Calculations on tetragonal Ge1 O4 Zr1 in I-4m2, tetragonal (+1.5% biaxial strain in the (110) plane) with rigid-ion Morse (force field) (remark: doubtful: it relaxed to a cell whose proportions differ from the given one's by over 8%) yield an E_strain of 4.835 meV/atom and an average in-plane normal stress (+ tensile, − compressive) of 4.154 GPa. Calculations on tetragonal Al1 In1 P2 in P-4m2, tetragonal (+1.6% biaxial strain in the (001) plane, other dimensions held) with DFT-LDA yield an E_strain of 6.226 meV/atom and an average in-plane normal stress (+ tensile, − compressive) of 2.703 GPa.